r2SCAN+rVV10 predicts that an O atom (in ClMoO2; bonded to Mo) of the adsorbed product of the step O-H* + MoO2Cl2 → O-MoO2Cl* + HCl on hydroxylated monoclinic HfO2(001), with 7.6 bridging OH per nm² (coverage 0.95 per nm²) (remark: the product may have lower forms) has an internuclear distance of the oxygen-molybdenum bond of 1.69 Å and a vertical distance above the highest heavy atom of the adsorbate-free surface of 2.4 Å.
harmonic transition-state theory on rev-vdW-DF2 predicts that N–O bond cleavage in adsorbed NO, leaving N* and O*, on Al3Ta(110) with Al termination (remark: this method missed its lab check on barriers) has a log10 k_fwd (s⁻¹) at 200 °C of 10.8, a log10 k_fwd (s⁻¹) at 300 °C of 11.2, a log10 k_fwd (s⁻¹) at 400 °C of 11.5 and a log10(k_rev/s⁻¹) at 300 °C, per site at unit coverages of -16.7.
r2SCAN with HSE06 band edges gives a N dopant on an O site (N_O) in macedonite (PbTiO3) (Wyckoff 2c, CN = 2 (Ti), d_avg = 1.97 Å) (remark: this method missed its lab check on levels) a zero-phonon line for electron capture in charge state 0 of 2.41 eV, a structural relaxation energy after a defect of charge 0 captures an electron of 0.96 eV, a mean phonon energy ħω for electron capture at q = 0 of 55 meV, a lower bound on the Huang–Rhys factor S for electron capture in charge state 0 of 17.5, a classical nonradiative multiphonon (NMP) barrier for electron capture in charge state 0 of 0.55 eV and a spectral width of the emission at T = 300 K (e⁻ capture, initial q = 0) of 0.61 eV.
harmonic transition-state theory on r2SCAN+rVV10//rev-vdW-DF2 predicts that SiH2Br2* → SiH2Br* + Br* on the Si-terminated TaSi2(10-12) surface (remark: the same calculation in rev-vdW-DF2 missed its lab check on barriers; it probably has a faster way to split) has a log10 k_fwd (s⁻¹) at 200 °C of 11.1, a log10 k_fwd (s⁻¹) at 300 °C of 11.4, a log10 k_fwd (s⁻¹) at 400 °C of 11.6, a log10(k_rev/s⁻¹) at 300 °C, per site at unit coverages of 3.6 and a reactive sticking coefficient at 300 °C (log10) of 0.0.
LAK on r2SCAN geometries predicts that a Ga atom (bonded to 4 O; 3.53 Å from the defect) at an O vacancy holding one H (charge +1; as H on metal; the missing O was bonded to 1 In, 1 Ga and 2 Zn; nearest metals In at 2.0 Å, Zn at 2.3 Å, Zn at 2.4 Å, Ga at 2.7 Å and Zn at 3.5 Å) in amorphous InGaZnO_x (In/Ga/Zn molar ratio 1/1/2) (remark: such values missed their lab check; a learned potential made the glass; includes a lasting rearrangement of the glass) has a quadrupole interaction constant C_Q of the ⁷¹Ga nucleus of 26.2 MHz.
HSE gives As in an interstitial position (As_i) in FeSi-type RuSi (chemical potentials referenced to the elemental phases) (remark: an unsure finite-size correction; not converged with the cell's size; a lower state may be missing; the guest may have taken a host atom's site; not checked against measurements) a midgap formation energy of 7.02 eV, a stable charge state q at midgap EF of 1 e and a defect formation energy at the valence band maximum (q = +1) of 6.64 eV.
scalar-relativistic r2SCAN predicts that an isolated Sn⁰–Os⁰ atom pair (lowest state found, a positive value means Os is the positive end of the dipole) has a μ at 1.5 Å separation of -0.76 D, a μ at 1.6 Å separation of -0.87 D, a μ at 1.8 Å separation of 0.61 D, a μ at 2 Å separation of 0.54 D and a μ at 2.2 Å separation of 0.34 D.
rev-vdW-DF2//r2SCAN+rVV10 predicts that the reaction [C4H12NSi]* + Mo(PhEt)2 → [C4H12NSi]Mo(PhEt)* + PhEt (Mo(PhEt)2 = bis(ethylbenzene)molybdenum) at a full inhibitor layer of bis(dimethylamino)dimethylsilane (bound by SiMe2(NMe2)2 + H* → SiC4H12N* + C2H7N; 2.1 per nm²), less one molecule per cell, on a-SiO2 (4.1 OH/nm²) (surface cell area 1.45 nm²) (remark: not checked against measurements; a lower path may exist; from a constrained structure, not a true saddle; one patch of a glass that a learned potential made; the reference layer relaxed to a lower form; the slab has a lower form) has a transition-state energy referenced to the reactants at infinite separation of 1.65 eV and an ETS − EIS, with the adsorbed state as initial state (IS) of 2.50 eV.
transition-state theory on ωB97M-V//r2SCAN+rVV10 gives the reaction [C4H10O3P]* + Mo(cht)(CO)3 → [C4H10O3P]Mo(cht)(CO)2* + CO (Mo(cht)(CO)3 = tricarbonyl(cycloheptatriene)molybdenum) at a full inhibitor layer of butylphosphonic acid (bound by BuPO3H2 + OH* → PC4H10O3* + H2O; 5.4 per nm²), less one molecule per cell, on amorphous Al2O3 with 7.2 OH per nm² (1.11 nm² cell, gas at 10 Pa) (remark: not checked against measurements; an unconfirmed saddle; one patch of a glass that a learned potential made; the reference layer relaxed to a lower form; the separated products may be too high; the slab has a lower form; with estimated vibrations) a log10 of the net rate per site in s⁻¹ at 150 °C, for this reaction in the absence of competing ones of -17.2, a log10 of the net rate per site in s⁻¹ at 250 °C, for this reaction in the absence of competing ones of -14.3 and a log10 of the net rate per site in s⁻¹ at 350 °C, for this reaction in the absence of competing ones of -12.4.
ωB97X-D3(BJ) predicts that gaseous MoOCl(OMe)⁻ (doublet, anion of: chloro(methoxo)oxomolybdenum) has a shortest Mo–O bond length (central atom to ligand) of 1.678 Å, a longest Mo–O distance from the central atom to a ligand of 1.938 Å, a Mo–Cl distance of 2.353 Å, a smallest Cl–Mo–O bond angle of 118 degrees, a maximum Cl-Mo-O angle of 120 degrees and an O–Mo–O angle of 122 degrees.
binary-encounter-Bethe (BEB) theory on Hartree-Fock orbitals with an ωB97M-V threshold gives gaseous ZrCl3(NH2) (name: amidotrichlorozirconium) (remark: not checked against measurements; Hartree-Fock's electronic state may differ from DFT's) a peak total electron-impact ionisation cross-section of 15.1 Å² and an electron ionization (EI) cross-section peak energy of 74 eV.
r²SCAN predicts that an O atom (bonded to 1 In, 1 Ga and 1 Zn; to 2 Ga and 3 Zn without the defect; 3.44 Å from the defect) at interstitial H (charge -1; as a hydroxyl; nearest metals Ga at 2.4 Å, Zn at 2.5 Å, Zn at 2.5 Å, Zn at 2.9 Å and Ga at 3.1 Å) in InGaZnO4 in a low-density amorphous state at 5.53 g/cm³ (remark: not checked against measurements; a learned potential made the glass; it may ionize in a larger cell; metals trap two of the electrons, and in HSE06 such forms are almost never as stable as charge +1; includes a lasting rearrangement of the glass; without the cell's charged background, about 0.2 eV higher per unit of positive charge; with the core hole its sign may differ) has an initial-state O 1s core-level binding energy shift relative to the O average in the defect-free film of -0.40 eV and an initial-state oxygen 1s core-electron binding energy minus that of the same atom without the defect of -0.25 eV.
RPBE + transition-state theory with a kT/h prefactor gives an O vacancy near the interface of HfO2/SiO2 on Si(001) (2.1 Å into the amorphous SiO2 from interface 3, the second interface of SiO2 with HfO2, total charge 0, reaction: Si-Si + H2 → Si-H + H-Si) (remark: one path at one site in one model; not checked against measurements) a log10(kf/s⁻¹) with zero-point energy correction at 125 °C of -8.1, a log10(kf/s⁻¹) with zero-point energy correction at 400 °C of 0.7, a log10 of the ZPE-corrected reverse rate constant in s⁻¹ at 125 °C of -24.3 and a log10 of the ZPE-corrected reverse rate constant in s⁻¹ at 400 °C of -8.9.
HSE gives an Al atom (bonded to 4 O at 1.75 to 1.80 Å; 3.2 Å from the defect's centre; 0.4 Å into the amorphous Al2O3 from the interface) at interstitial H (charge +1; 2.2 Å into the amorphous InGaZnO4 from the interface) in a stack of amorphous Al2O3/amorphous InGaZnO4 heterostructure (remark: one small model of the interface; includes a wider rearrangement of the stack) an IAO partial charge on Al in the ground state of 1.32 e.
rev-vdW-DF2//r2SCAN+rVV10 gives TiCl4 adsorbed on bare β-Ga2O3(010) (coverage 0.73 per nm², intact) (remark: not checked against measurements; partly dissociated, with a bond stretched by over 18%; the surface is metastable, as it has a lower form; a bond of the surface opens) a ΔE_ads (negative means binding) of -2.91 eV.
ωB97X-D3(BJ) predicts that gaseous GaMe2(SiH3)⁺ (doublet, cation of: dimethyl(silyl)gallium) has a net atomic charge of gallium in the Hirshfeld scheme of 0.63 e, a Hirshfeld charge q(CH3) of each methyl ligand of 0.02 e, a total charge of the silyl moiety in the Hirshfeld scheme of 0.33 e, a Hirshfeld spin population on the Ga atom of 0.24, a Hirshfeld spin population per CH3 ligand of 0.08 and a Hirshfeld spin population on the SiH₃ ligand of 0.60.
scalar-relativistic r2SCAN predicts that an isolated Hg⁰–Bi⁰ atom pair (lowest state found, impact parameter b = 0, vs. Ecm) (remark: not checked against measurements; lacks spin-orbit coupling, which matters here) has a r_min at 1 eV of 2.419 Å, a r_min at 3 eV of 2.164 Å, a r_min at 10 eV of 1.884 Å, a r_min at 30 eV of 1.624 Å and a r_min at 100 eV of 1.339 Å.
r2SCAN-D4//ωB97X-D3(BJ) predicts that gas-phase abstraction from ReF6 by SiH3 to form ReF5 and SiH3F (remark: the same calculation in ωB97M-V missed its lab check on transition metals' reaction enthalpies; strong spin-orbit coupling is left out) has a H(products) − H(reactants) at 298 K of -193.8 kJ mol⁻¹.
ωB97M-V without VV10//ωB97X-D3(BJ) predicts that gaseous BCl(NH2)2 (name: diaminochloroborane) has a permanent electric dipole moment of 2.78 D.
PBE0-D3(BJ) gives gaseous Zn(C2H5)(dmap) (dmap: 1-dimethylamino-2-propoxide) a dipole moment (magnitude) of 3.77 D, an energy of the highest occupied molecular orbital (HOMO) of -6.62 eV, a calculated energy gap between the HOMO and LUMO of 6.25 eV, a ZPE of 622.0 kJ mol⁻¹ and an absolute entropy at 298 K and standard pressure of 481 J/(mol K).
harmonic transition-state theory on rev-vdW-DF2 predicts that the reaction Mo(acac)2* + O* → Mo(acac)* + CH3C(O)2CHC(CH3)O* on Mo(110) (acac: acetylacetonate) (remark: this method missed its lab check on barriers; the saddle has no imaginary mode on a rigid slab; the saddle is only one stage's, and another may be higher; DFT didn't follow the whole path) has a 200 °C forward rate constant per site at unit coverages, log10(k/s⁻¹) of -20.4, a 300 °C forward rate constant per site at unit coverages, log10(k/s⁻¹) of -14.8, a 400 °C forward rate constant per site at unit coverages, log10(k/s⁻¹) of -10.9 and a log10(k_rev/s⁻¹) at 300 °C, per site at unit coverages of 0.6.
r2SCAN-D4//ωB97X-D3(BJ) gives the gas-phase ion-pair formation e⁻ + HMe-amd → Me-amd⁺ (rearranged) + H⁻ + e⁻ (parent molecule: N,N'-dimethylacetamidine) (remark: not checked against measurements) a thermodynamic energy threshold E_thr at 0 K of 11.38 eV.
PBE0-D3(BJ)//ωB97X-D3(BJ) gives gas-phase negative ion formation via e⁻ + MoOCl4 → MoOCl3⁻ + Cl (remark: not checked against measurements) a thermodynamic energy threshold E_thr at 0 K of -0.97 eV.
HSE06 on r2SCAN+rVV10 geometries gives a polar o-phase (Pca21) Hf0.5Zr0.5O2 (101) film with 6 layers of metal ions and vacuum on both sides (polar c axis, layer-by-layer Hf/Zr ordering, no adsorbates) (remark: this method missed its lab check; the k-mesh can miss a band edge) a bulk-referenced IP on the positive side of the polarization of 7.24 eV and an ionization energy from the bulk VBM at the negative polar surface of 8.22 eV.
r2SCAN+rVV10 on rescaled rev-vdW-DF2 geometries gives H migration toward the Al/Sc-terminated (111) face of Al3Sc from just beneath it (θ_H = 1.1 nm⁻², IS: lowest subsurface minimum at depth ≤ 2.15 Å, FS: lowest on-surface minimum) (remark: not checked against measurements) a zero-point-exclusive overall barrier height of 0.03 eV.
r2SCAN-D4//ωB97X-D3(BJ) gives the gas-phase protolysis Ir(EtCp)(cod) + HCl → Ir(cod)Cl + EtCpH (EtCpH: 1-ethylcyclopentadiene, cod: 1,5-cyclooctadiene) (remark: the same calculation in ωB97M-V missed its lab check on transition metals' reaction enthalpies) a H(products) − H(reactants) at 298 K of 91.6 kJ mol⁻¹.
B2GP-PLYP-D3(BJ)//ωB97X-D3(BJ) gives the electron-attachment-induced cleavage of vapor-phase WO2I into neutral WOI and the atomic oxygen anion (remark: not checked against measurements) a thermodynamic energy threshold E_thr at 0 K of 5.95 eV.
r2SCAN-D4/SMD//B3LYP-D4 gives F⁻-induced rupture of the Si–Si bond in the model silicon cluster Si(SiH3)F2-SiH3 in water with NH4⁺ present (reactants plus 3 explicit H2O, preformed etchant complex conc. 1 M, associative mechanism) (remark: this method missed its lab check) an activation free energy at 25 °C (largest rise from the reactants or any earlier minimum) of 63.1 kJ mol⁻¹ and a base-10 logarithm of the per-bond Eyring rate in s⁻¹ at 25 °C and a pre-associated etchant concentration of 1 mol L⁻¹ of 1.7.
scalar-relativistic CCSD(T) predicts that an isolated Mg⁰–Sr⁰ atom pair (lowest state found, impact parameter b = 0, vs. Ecm) (remark: not checked against measurements) has a r_min at 1 eV of 2.850 Å, a r_min at 3 eV of 2.377 Å, a r_min at 100 eV of 0.997 Å, a r_min at 300 eV of 0.717 Å, a r_min at 1000 eV of 0.4928 Å and a r_min at 3000 eV of 0.3208 Å.
HSE predicts that the vacancy adjacent to H in an interstitial position (V_C–H_i) in C (#227) (charge 0, spin 3/2, about C3v symmetry, nucleus: C with 4 C at 1.54 Å, 2.52 Å from the atom with the most spin, mean of 3 alike, the lower in isotropic coupling's size of 2 such) (remark: a state with opposed spins is lower; not HSE06's ground state) has a smallest-magnitude principal value of the ¹³C hyperfine tensor of 3.14 MHz, an intermediate-magnitude principal value of the ¹³C hyperfine tensor of 4.06 MHz, a largest-magnitude principal component of the carbon-13 HFC tensor of 4.66 MHz and a core-polarization contribution to the ¹³C isotropic hyperfine coupling constant of -0.60 MHz.
ωB97M-V//ωB97X-D3(BJ) gives the gas-phase dissociation ZrMe3⁺ → ZrMe2⁺ + CH3 (remark: not checked against measurements) a dissociation energy at 0 K of 3.06 eV.
r²SCAN predicts that a free-standing 1.46 nm diameter [111] nanowire of PtAl (P213) (98 atoms per repeat, as Al49Pt49) has a density of states at the Fermi level of 0.381 states/(eV atom).